HISS gives an interstitial C atom (C<sub>i</sub>) in m-HfO<sub>2</sub> (total magnetic moment 1 μB for q = -1 and 0 μB for q = -2, metastable configuration at q = -1) (remark: one charge is never the lowest (negative U); the host also self-traps holes; such barriers missed their lab check, and real ones can be far lower) a Marcus capture barrier (hole capture at charge -2) of 1.60 eV.